Computed values

Formula	Case	Theory	Remark	Result
elementary step MoCl5* + Si* ⟶ MoCl4* + SiCl* on Si-precovered Mo(321) at 5.4 Si per nm²	surface cell area 1.11 nm²	harmonic transition-state theory on r2SCAN+rVV10//rev-vdW-DF2	the same calculation in rev-vdW-DF2 missed its lab check on clean surfaces' barriers; an adsorbed state may be short-lived; it may split as it lands; a lower minimum lies just before the saddle; may be too fast, as any rise to the separated fragments isn't counted	common logarithm of the rate constant of the forward reaction in s⁻¹ per site, at 200 °C and unit coverages 13.0; common logarithm of the rate constant of the forward reaction in s⁻¹ per site, at 300 °C and unit coverages 13.1; common logarithm of the rate constant of the forward reaction in s⁻¹ per site, at 400 °C and unit coverages 13.0
cleavage of SiH3N(CH3)2* into SiH2N(CH3)2* + H* on a δ-Ni2Si(100) slab (cell axes b < a < c) terminated by Ni and pre-covered by 5.7 Cl per nm²	surface cell area 1.05 nm²	harmonic transition-state theory on rev-vdW-DF2	this method missed its lab check on clean surfaces' barriers; the layer rearranges into a higher form than its reference, and a lower one may exist; it may split as it lands; may be too fast, as any rise to the separated fragments isn't counted	log10 of the rate constant of the forward reaction in s⁻¹ at 200 °C 12.7; log10 of the rate constant of the forward reaction in s⁻¹ at 300 °C 12.7; log10 of the rate constant of the forward reaction in s⁻¹ at 400 °C 12.7